DFT results

Compound	System	Theory	Remark	Result
amorphous InGaZnO4	O atom (bonded to 2 In and 1 Ga; 2.68 Å from the defect) at an O vacancy holding one H (charge +1; as H on metal; the missing O was bonded to 1 In, 1 Ga and 1 Zn; nearest metals Ga at 2.0 Å, Zn at 2.0 Å, In at 2.5 Å, Zn at 3.2 Å and In at 3.4 Å)	LAK on r²SCAN geometries	such values missed their lab check; a learned potential made the glass	NQCC C_Q for ¹⁷O 4.33 MHz
amorphous In-Ga-Zn oxide (In:Ga:Zn = 2:2:1)	O atom (bonded to 2 In and 1 Ga; 3.32 Å from the defect) at interstitial H (charge -1; as a hydroxyl; nearest metals Zn at 2.5 Å, In at 2.6 Å, In at 2.6 Å, Zn at 2.9 Å and Ga at 3.0 Å)	r2SCAN meta-GGA	such values missed their lab check; a learned potential made the glass; metals trap two of the electrons, and in HSE06 such forms are almost never as stable as charge +1; includes a lasting rearrangement of the glass	NQCC C_Q for ¹⁷O 5.96 MHz; quadrupolar asymmetry parameter η_Q 0.15
amorphous In-Ga-Zn oxide (In:Ga:Zn = 1:3:2)	O atom (bonded to 1 Ga and 2 Zn; 3.19 Å from the defect) at an O vacancy (charge +2; the missing O was bonded to 3 Ga; nearest metals Ga at 1.9 Å, Ga at 1.9 Å, Ga at 2.4 Å, Zn at 2.7 Å and Zn at 3.1 Å)	LAK on r²SCAN geometries	such values missed their lab check; a learned potential made the glass	NQCC C_Q for ¹⁷O 3.99 MHz
a-In–Ga–Zn–O with cation ratio In:Ga:Zn = 2:1:1	O atom (bonded to 2 In and 1 Zn; 3.99 Å from the defect) at interstitial H (charge -1; as H on metal; nearest metals Zn at 1.7 Å, In at 2.0 Å, Ga at 2.7 Å, In at 3.2 Å and In at 3.3 Å)	HSE06 on r²SCAN geometries	such values missed their lab check; a learned potential made the glass; usually not the lowest form at this charge; the sign means little, as η is near 1	NQCC C_Q for ¹⁷O 5.22 MHz
a-In–Ga–Zn–O with cation ratio In:Ga:Zn = 3:1:1	O atom (bonded to 3 In and 1 Zn at 2.06 to 2.29 Å), defect-free quenched configuration #2	LAK on r²SCAN geometries	such values missed their lab check; a learned potential made the glass	NQCC C_Q for ¹⁷O 2.89 MHz